Simulation summary

the SiHN(CH₃)₂* fragmentation step giving N(CH₃)₂* + SiH* on an Mo(110) slab was studied in harmonic transition-state theory on r2SCAN+rVV10//rev-vdW-DF2 (remark: the same calculation in rev-vdW-DF2 missed its lab check on barriers), where its base-10 logarithm of the forward reaction rate constant in s⁻¹ at 200 °C equals 7.0, its base-10 logarithm of the forward reaction rate constant in s⁻¹ at 300 °C equals 7.9, its base-10 logarithm of the forward reaction rate constant in s⁻¹ at 400 °C equals 8.5 and its log10 of the reverse reaction rate per site in s⁻¹ at unit coverages and 300 °C equals 5.1.

Within harmonic transition-state theory on r2SCAN+rVV10//rev-vdW-DF2, the elementary step CHCHCHC* + * → CCHCHC* + H* on Ir(211) (remark: the same calculation in rev-vdW-DF2 missed its lab check on barriers; the barrier may be far too high, as the path may not begin at the reactant's lowest pose) is found to have a base-10 logarithm of the forward reaction rate constant in s⁻¹ at 200 °C of 7.8, a base-10 logarithm of the forward reaction rate constant in s⁻¹ at 300 °C of 8.8, a base-10 logarithm of the forward reaction rate constant in s⁻¹ at 400 °C of 9.5 and a log10 of the reverse reaction rate per site in s⁻¹ at unit coverages and 300 °C of 6.6.

Within harmonic transition-state theory on rev-vdW-DF2, CH₂CHCH* → CHCHCH* + H* on Al/Rh-terminated RhAl(110) (remark: this method missed its lab check on barriers) is found to have a base-10 logarithm of the forward reaction rate constant in s⁻¹ at 200 °C of 8.2, a base-10 logarithm of the forward reaction rate constant in s⁻¹ at 300 °C of 9.1, a base-10 logarithm of the forward reaction rate constant in s⁻¹ at 400 °C of 9.7 and a log10 of the reverse reaction rate per site in s⁻¹ at unit coverages and 300 °C of 8.7.

the reaction Ti(N(CH3)2)2(NH)* → Ti(N(CH3)2)2* + NH* on N/Ti-terminated TiN(100) was studied in harmonic transition-state theory on optB88-vdW//rev-vdW-DF2 (remark: the same calculation in rev-vdW-DF2 missed its lab check on barriers), where its base-10 logarithm of the forward reaction rate constant in s⁻¹ at 200 °C equals -14.4, its base-10 logarithm of the forward reaction rate constant in s⁻¹ at 300 °C equals -9.7, its base-10 logarithm of the forward reaction rate constant in s⁻¹ at 400 °C equals -6.4 and its log10 of the reverse reaction rate per site in s⁻¹ at unit coverages and 300 °C equals 6.8.

the reaction MoO2Cl2* + H* → MoO2Cl* + HCl* on Si-terminated Mo3Si(110) was studied in harmonic transition-state theory on RPBE//rev-vdW-DF2, where its log10 k_fwd (s⁻¹ per site, unit coverages) at 200 °C equals 6.9, its log10 k_fwd (s⁻¹ per site, unit coverages) at 300 °C equals 8.1, its log10 k_fwd (s⁻¹ per site, unit coverages) at 400 °C equals 9.0 and its log10 of the reverse reaction rate per site in s⁻¹ at unit coverages and 300 °C equals 7.3.

Within harmonic transition-state theory on optB88-vdW//rev-vdW-DF2, the reaction Co(CH2CHCH2)* → Co(CH2CHCH)* + H* on Co(0001) (remark: the same calculation in rev-vdW-DF2 missed its lab check on barriers) is found to have a base-10 logarithm of the forward reaction rate constant in s⁻¹ at 200 °C of 7.5, a base-10 logarithm of the forward reaction rate constant in s⁻¹ at 300 °C of 8.5, a base-10 logarithm of the forward reaction rate constant in s⁻¹ at 400 °C of 9.2 and a log10 of the reverse reaction rate per site in s⁻¹ at unit coverages and 300 °C of 7.8.

Within harmonic transition-state theory on optB88-vdW//rev-vdW-DF2, the reaction iPr-dad* → 2 CH3CH(CH3)NCH* on Si-terminated CoSi2(111) (iPr-dad: 1,4-diisopropyl-1,4-diazabutadiene) (remark: the same calculation in rev-vdW-DF2 missed its lab check on barriers) is found to have a base-10 logarithm of the forward reaction rate constant in s⁻¹ at 200 °C of 3.4, a base-10 logarithm of the forward reaction rate constant in s⁻¹ at 300 °C of 5.2, a base-10 logarithm of the forward reaction rate constant in s⁻¹ at 400 °C of 6.4, a log10 of the reverse reaction rate per site in s⁻¹ at unit coverages and 300 °C of 2.7 and a log10 of the reactive uptake coefficient per gas-surface collision at T = 300 °C of 0.0.

Within harmonic transition-state theory on r2SCAN+rVV10//rev-vdW-DF2, the reaction Mo((CH3)3CN)2(HN(CH3)2)(NH)* → Mo((CH3)3CN)2(NH)* + HN(CH3)2* on Mo/N-terminated β-Mo2N(001) (remark: the same calculation in rev-vdW-DF2 missed its lab check on barriers) is found to have a base-10 logarithm of the forward reaction rate constant in s⁻¹ at 200 °C of 10.5, a base-10 logarithm of the forward reaction rate constant in s⁻¹ at 300 °C of 10.9, a base-10 logarithm of the forward reaction rate constant in s⁻¹ at 400 °C of 11.2 and a log10 of the reverse reaction rate per site in s⁻¹ at unit coverages and 300 °C of 2.4.

Within harmonic transition-state theory on r2SCAN+rVV10//rev-vdW-DF2, the reaction cyclo[CH₂CH₂CH₂CH₂CH]* → cyclo[CH₂CH₂CH₂CHCH]* + H* on Si-terminated NiSi₂(111) (remark: the same calculation in rev-vdW-DF2 missed its lab check on barriers) is found to have a base-10 logarithm of the forward reaction rate constant in s⁻¹ at 200 °C of -2.6, a base-10 logarithm of the forward reaction rate constant in s⁻¹ at 300 °C of 0.2, a base-10 logarithm of the forward reaction rate constant in s⁻¹ at 400 °C of 2.1 and a log10 of the reverse reaction rate per site in s⁻¹ at unit coverages and 300 °C of 3.0.

Within harmonic transition-state theory on r2SCAN+rVV10//rev-vdW-DF2, cyclo[CCH(O)CHCHCHCH]_ad + O_ad → cyclo[CCCH(O)CHCHCH]_ad + OH_ad on the (211) surface of Rh (remark: the same calculation in rev-vdW-DF2 missed its lab check on barriers; the slab's lower magnetic state isn't used) is found to have a log10 k_fwd (s⁻¹ per site, unit coverages) at 200 °C of 1.4, a log10 k_fwd (s⁻¹ per site, unit coverages) at 300 °C of 3.5, a log10 k_fwd (s⁻¹ per site, unit coverages) at 400 °C of 5.0 and a log10 of the reverse reaction rate per site in s⁻¹ at unit coverages and 300 °C of 0.5.

the reaction Ti(CH2)Cl3* → TiCl3* + CH2* on Si-terminated C54-TiSi2(111) was studied in harmonic transition-state theory on optB88-vdW//rev-vdW-DF2 (remark: the same calculation in rev-vdW-DF2 missed its lab check on barriers), where its base-10 logarithm of the forward reaction rate constant in s⁻¹ at 200 °C equals 10.0, its base-10 logarithm of the forward reaction rate constant in s⁻¹ at 300 °C equals 10.4, its base-10 logarithm of the forward reaction rate constant in s⁻¹ at 400 °C equals 10.7 and its log10 of the reverse reaction rate per site in s⁻¹ at unit coverages and 300 °C equals 9.4.

the reaction Ru(acac)2(CO)2* → Ru(acac)2(CO)* + CO* on Ru(0001) precovered with 5.7 NH per nm² (1.59 nm² cell, acac: acetylacetonate) was studied in harmonic transition-state theory on rev-vdW-DF2 (remark: this method missed its lab check on clean surfaces' barriers; may be too fast, as any rise to the separated fragments isn't counted), where its base-10 logarithm of the forward reaction rate constant in s⁻¹ at 200 °C equals 11.1, its base-10 logarithm of the forward reaction rate constant in s⁻¹ at 300 °C equals 11.3 and its base-10 logarithm of the forward reaction rate constant in s⁻¹ at 400 °C equals 11.5.

the CH₃N(C)CH₂CH(CH₃)O + O → CH₃N(C)CH₂CH(CH₂)O + OH reaction with all species adsorbed on Ni(111) was studied in harmonic transition-state theory on optB88-vdW//rev-vdW-DF2 (remark: the same calculation in rev-vdW-DF2 missed its lab check on barriers), where its log10 k_fwd (s⁻¹ per site, unit coverages) at 200 °C equals -6.5, its log10 k_fwd (s⁻¹ per site, unit coverages) at 300 °C equals -3.1, its log10 k_fwd (s⁻¹ per site, unit coverages) at 400 °C equals -0.7 and its log10 of the reverse reaction rate per site in s⁻¹ at unit coverages and 300 °C equals 3.7.

Al(CH₃CH(CH₂)CH₃)3F* → Al(CH₃CH(CH₂)CH₃)2F* + CH₃CH(CH₂)CH₃* on the Al-terminated RuAl(100) surface was studied in harmonic transition-state theory on optB88-vdW//rev-vdW-DF2 (remark: the same calculation in rev-vdW-DF2 missed its lab check on barriers; only an estimate, as no saddle converged), where its base-10 logarithm of the forward reaction rate constant in s⁻¹ at 200 °C equals 2.1, its base-10 logarithm of the forward reaction rate constant in s⁻¹ at 300 °C equals 4.0, its base-10 logarithm of the forward reaction rate constant in s⁻¹ at 400 °C equals 5.3 and its log10 of the reverse reaction rate per site in s⁻¹ at unit coverages and 300 °C equals 2.4.

Within harmonic transition-state theory on optB88-vdW//rev-vdW-DF2, the reaction SiCl* + H* → HCl* + Si* on Si-terminated NbSi2(10-12) (remark: the same calculation in rev-vdW-DF2 missed its lab check on barriers) is found to have a log10 k_fwd (s⁻¹ per site, unit coverages) at 200 °C of -6.7, a log10 k_fwd (s⁻¹ per site, unit coverages) at 300 °C of -3.2, a log10 k_fwd (s⁻¹ per site, unit coverages) at 400 °C of -0.8 and a log10 of the reverse reaction rate per site in s⁻¹ at unit coverages and 300 °C of 8.2.

the Al(C₂H₅)₂ + TiF₄ → Al(C₂H₅)₂F + TiF₃ reaction with all species adsorbed on Al-terminated Al₃Ti(110) was studied in harmonic transition-state theory on optB88-vdW//rev-vdW-DF2 (remark: the same calculation in rev-vdW-DF2 missed its lab check on barriers; further bonds break past the saddle), where its log10 k_fwd (s⁻¹ per site, unit coverages) at 200 °C equals 5.9, its log10 k_fwd (s⁻¹ per site, unit coverages) at 300 °C equals 7.1, its log10 k_fwd (s⁻¹ per site, unit coverages) at 400 °C equals 7.9 and its log10 of the reverse reaction rate per site in s⁻¹ at unit coverages and 300 °C equals 11.6.